Simulation summary

[r²SCAN] Ba5Al6 [P-6m2, #187], point defect K_Ba (5-fold site), 1 in 15: substitution energy = 0.9 eV
[HSE] AuBiOSe [P21, #4], point defect As_Se (site 1 of 2), 1 in 8 (remark: doubtful: it includes the strain energy of another functional's geometry): substitution energy = 1.3 eV